Zn4Si3GeO12 in P-1, at 10 GPa; DSH; theoretical smallest direct gap: 7.012 eV
intermetallic Os4Au5 in I4/mmm; GGA-PBEsol; elastic constant C33: 388.3 GPa; elastic constant C44: 112.3 GPa; Poisson's ratio (Hill average): 0.348; longitudinal speed of sound in a polycrystal: 4.134 km/s; transverse speed of sound in a polycrystal: 1.997 km/s; elastic Debye temperature: 267.1 K